Computed values

## bimolecular gas-phase exchange HfF4 + Al(CH3)2Cl → HfClF3 + Al(CH3)2F
ωB97X-D3(BJ) results
Hf-Cl distance (new bond in the first product): 2.34 Å
Hf-Cl Mayer bond order (new bond in the first product): 1.08
Hirshfeld charge on the Hf in the first product: 0.96 e
Al-F distance (new bond in the second product): 1.67 Å
Al-F Mayer bond order (new bond in the second product): 1.06
Hirshfeld charge on the Al in the second product: 0.65 e

## bimolecular gas-phase exchange HfF4 + TiCl4 → HfClF3 + TiCl3F
ωB97X-D3(BJ) results
Hf-Cl distance (new bond in the first product): 2.34 Å
Hf-Cl Mayer bond order (new bond in the first product): 1.08
Hirshfeld charge on the Hf in the first product: 0.96 e
Ti-F distance (new bond in the second product): 1.73 Å
Ti-F Mayer bond order (new bond in the second product): 1.03
Hirshfeld charge on the Ti in the second product: 0.52 e

## reactant complex of the gas-phase reaction HfCpCl3 + Si(OOH)(OSiH3)3 → Hf(OOSi(OSiH3)3)CpCl2 + HCl, singlet; second reactant: a molecular model of a hydroperoxide; surface modeled: silica
ωB97X-D3(BJ) results
Hf-Cl distance (bond that the reaction breaks): 2.46 Å
Hf-Cl Mayer bond order (bond that the reaction breaks): 0.91
H-O distance (bond that the reaction breaks): 0.99 Å
H-O Mayer bond order (bond that the reaction breaks): 0.89
Hf-O distance (bond that the reaction forms): 3.18 Å
Hf-O Mayer bond order (bond that the reaction forms): 0.06

## the transition state of the gas-phase reaction HfCp2Cl2 + cyclo[OSiH2OSiH2] → Hf(OSiH2OSiH2Cl)Cp2Cl, singlet path; second reactant: a molecular model of a siloxane ring of two Si; surface modeled: silica
ωB97X-D3(BJ) results
Hf-Cl distance (breaking bond): 2.95 Å
Hf-Cl Mayer bond order (breaking bond): 0.39
Si-O distance (breaking bond): 1.96 Å
Si-O Mayer bond order (breaking bond): 0.54
Hf-O distance (forming bond): 2.09 Å
Hf-O Mayer bond order (forming bond): 0.55

## the transition state of the gas-phase reaction HfCpCl3 + B(OH)(OSiH3)2 → Hf(OB(OSiH3)2)CpCl2 + HCl, singlet path; second reactant: a molecular model of boron's hydroxyl; surface modeled: silica
ωB97X-D3(BJ) results
Hf-Cl distance (breaking bond): 2.83 Å
Hf-Cl Mayer bond order (breaking bond): 0.41
H-O distance (breaking bond): 1.41 Å
H-O Mayer bond order (breaking bond): 0.18
Hf-O distance (forming bond): 2.07 Å
Hf-O Mayer bond order (forming bond): 0.66

## gaseous HfCl4
PBE0-D3(BJ) results
Hf-Cl distance (centre to ligand): 2.302 Å
intrinsic atomic orbital charge on the central Hf: 1.23 e
Bader charge on the central Hf: 2.42 e

## gas-phase reaction HfCl4 + C6H5OH → Hf(OC6H5)Cl3 + HCl, second reactant: a molecular model of a phenolic hydroxyl; surface modeled: an oxidised carbon mask, or a resist
ωB97X-D3(BJ) results
Hf-Cl distance (reacting bond in the first reactant): 2.31 Å
Hf-Cl Mayer bond order (reacting bond in the first reactant): 1.17
Hirshfeld charge on the Hf in the first reactant: 0.66 e
H-O distance (reacting bond in the second reactant): 0.96 Å
H-O Mayer bond order (reacting bond in the second reactant): 0.96

## gaseous HfCl2(NEtMe), name: dichloro(ethylmethylamido)hafnium
ωB97X-D3(BJ) results
Hf-Cl distance (center to ligand): 2.357 Å
Hf-N distance: 2.003 Å
Cl-Hf-Cl angle: 121 degrees
smallest Cl-Hf-N angle: 117 degrees
largest Cl-Hf-N angle: 122 degrees

## gas-phase reaction HfCl4 + Si(OCH3)(OSiH3)3 → Hf(OSi(OSiH3)3)Cl3 + CH3Cl, second reactant: a molecular model of a methoxy group; surface modeled: silica
ωB97X-D3(BJ) results
Hf-Cl distance (reacting bond in the first reactant): 2.31 Å
Hf-Cl Mayer bond order (reacting bond in the first reactant): 1.17
Hirshfeld charge on the Hf in the first reactant: 0.66 e
C-O distance (reacting bond in the second reactant): 1.42 Å
C-O Mayer bond order (reacting bond in the second reactant): 0.87
Hirshfeld charge on the C in the second reactant: -0.02 e

## gaseous HfCl2Br2, name: dibromodichlorohafnium
ωB97X-D3(BJ) results
Hf-Cl distance (center to ligand): 2.312 Å
Hf-Br distance (center to ligand): 2.458 Å
Br-Hf-Br angle: 109 degrees
Br-Hf-Cl angle: 110 degrees
Cl-Hf-Cl angle: 109 degrees